Calculated properties

ordered InP0.4As0.6 (space group #22), Se-on-As substitution (Se_{As}) (site 2 of 2), substitution level 1/9
functional: r2SCAN+D3(BJ)
remark: doubtful: it includes the strain energy of another functional's geometry
substitution energy E_sub: 0.32 eV

Hf2VN3 (space group #164), Ta-on-vanadium substitution (Ta_{V}), substitution level 1/4
functional: r2SCAN+SOC
remark: doubtful: it includes the strain energy of another functional's geometry
substitution energy E_sub: 0.08 eV

CaAgBi (space group #36), Cd-on-Ag substitution (Cd_{Ag}), substitution level 1/8
functional: r2SCAN meta-GGA
substitution energy E_sub: 0.70 eV

TiPd2 (space group #139), W-on-Pd substitution (W_{Pd}), substitution level 1/18
functional: r2SCAN+D3(BJ)
remark: doubtful: it includes the strain energy of another functional's geometry
substitution energy E_sub: 2.50 eV

RuIr2Si2 (space group #164), Au-on-Ir substitution (Au_{Ir}), substitution level 1/12
functional: HSE06 hybrid DFT
substitution energy E_sub: 0.93 eV

Ba2LaTaO6 (space group #148), Ca-on-Ta substitution (Ca_{Ta}), substitution level 1/4
functional: r2SCAN meta-GGA
substitution energy E_sub: 9.03 eV

MAX-phase Ti2GaC, Ta-on-Ti substitution (Ta_{Ti}), substitution level 1/16
functional: HSE06 hybrid DFT
remark: doubtful: it includes the strain energy of another functional's geometry
substitution energy E_sub: 0.18 eV

AlB2-type HfB2 (space group #191), Ta-on-Hf substitution (Ta_{Hf}), substitution level 1/8
functional: LDA+SOC
substitution energy E_sub: 0.99 eV

AgCu6In (space group P-6m2), Pd substituting for Cu (site 1 of 2), 1 in 18
functional: r2SCAN+D3(BJ)
remark: doubtful
substitution energy E_sub: -0.60 eV

Sc2NbSi2 (space group #127), W-on-Nb substitution (W_{Nb}), substitution level 1/6
functional: r2SCAN meta-GGA
substitution energy E_sub: 0.55 eV

WPt6Cu (space group #123), Ga-on-Pt substitution (Ga_{Pt}) (next to 4 Cu and 8 Pt), substitution level 1/24
functional: HSE06 hybrid DFT
substitution energy E_sub: -1.38 eV

ordered AlAs0.125Sb0.875 (space group #156), Se-on-Sb substitution (Se_{Sb}) (site 2 of 7), substitution level 1/21
functional: r2SCAN-L
remark: doubtful: it includes the strain energy of another functional's geometry
substitution energy E_sub: 0.01 eV

Ca2PdIn (space group #123), Pb-on-In substitution (Pb_{In}), substitution level 1/8
functional: HSE06 hybrid DFT
substitution energy E_sub: -0.22 eV

Sn5Ge7 (space group #143), B-on-Ge substitution (B_{Ge}) (next to 4 Sn), substitution level 1/21
functional: r2SCAN meta-GGA
substitution energy E_sub: 0.84 eV

SnGe6Si9 (space group Pm), Pb substituting for Si (site 1 of 9), 1 in 18
functional: r2SCAN meta-GGA
substitution energy E_sub: 0.98 eV

Ba2Au3Zn4Sn (space group #21), Cu-on-Zn substitution (Cu_{Zn}) (site 2 of 3), substitution level 1/12
functional: PET-MAD-S 1.6 (machine-learned potential)
substitution energy E_sub: 0.61 eV

AgCu5P (space group #123), O-on-P substitution (O_{P}), substitution level 1/4
functional: MACE-MPA-0 (machine-learned potential)
substitution energy E_sub: -0.04 eV

Cd6Se5Te (space group #6), Ga-on-Cd substitution (Ga_{Cd}) (site 5 of 6), substitution level 1/12
functional: HSE06 hybrid DFT
remark: doubtful: it includes the strain energy of another functional's geometry
substitution energy E_sub: 1.11 eV

Nb6NiAu (space group #200), Co-on-Ni substitution (Co_{Ni}), substitution level 1/4
functional: HSE06 hybrid DFT
substitution energy E_sub: 0.63 eV

ordered In0.5Ga0.5As (space group #25), Bi-on-As substitution (Bi_{As}) (next to 3 Ga and 1 In), substitution level 1/12
functional: r2SCAN+SOC
substitution energy E_sub: 1.10 eV

A15 Nb3Sn (space group #223), Zr-on-Nb substitution (Zr_{Nb}), substitution level 1/24
functional: N12
remark: doubtful: it includes the strain energy of another functional's geometry
substitution energy E_sub: 0.03 eV

FeIr3 (space group #123), Cd-on-Ir substitution (Cd_{Ir}) (site 1 of 2), substitution level 1/24
functional: MACE-MPA-0 (machine-learned potential)
substitution energy E_sub: 1.20 eV

Ag4InBi (space group #216), Pb-on-In substitution (Pb_{In}), substitution level 1/4
functional: HSE06 hybrid DFT
remark: doubtful: it includes the strain energy of another functional's geometry
substitution energy E_sub: 0.10 eV

2H-WSe2, Li-on-W substitution (Li_{W}), substitution level 1/18
functional: PET-OMat-S+D3(BJ) (machine-learned potential)
substitution energy E_sub: 1.81 eV